Calculated properties

Crystal; Symmetry; Method; Result
CsPH2; Imm2, #44; HSE06; "computed Eg^dir 2.89 eV; computed energy gap including spin-orbit interaction 2.75 eV"
Rb4PdSbCl12; P4/mmm, #123; r²SCAN+rVV10; DOS at the Fermi level 0.23 per eV per atom
Sr2YbCu2O4Cl2; I4/mmm, #139; r²SCAN+U; magnetization M 0.00 μ_B/atom
Sr-Cu-In compound Sr2CuIn7; P-4m2, #115; r2SCAN; "plasma frequency 4.31 eV; √⟨v_F²⟩ 8.59 ×10⁵ m/s; interconnect figure of merit ρλ 23.7 ×10⁻¹⁶ Ω m²; lowest free-carrier plasma energy 2.07 eV; ωp,max 5.07 eV; ρλ along the most favorable axis 17.5 ×10⁻¹⁶ Ω m²"